DFT results

compound	case	method	remark	shift of the vacuum level from the unmodified surface (against the potential deep in the slab) [eV]
initially bare (110)-oriented rutile SnO2 after a surface uptake of 3.1 × 10¹⁴ HCl/cm²	1.29 nm² surface cell	HSE06//r²SCAN+rVV10	sensitive to the slab's thickness	-0.02
initially bare monoclinic HfO2(-111), after adsorbing 0.8 HCl per nm²	1.31 nm² cell	HSE06//r²SCAN+rVV10	-	0.09
HBr-adsorbed Ge(100) (θ = 1.6 HBr/nm², clean starting surface: p(2×2), buckled dimers)	1.28 nm² surface cell	r²SCAN+rVV10	this method missed its lab check on level shifts	0.41
rearranged model of F-containing a-Al2O3 with O replaced at an areal density of 2.7 nm⁻² by 2 F per O	1.11 nm² surface cell	r²SCAN+rVV10	one patch of a glass that a learned potential made	0.26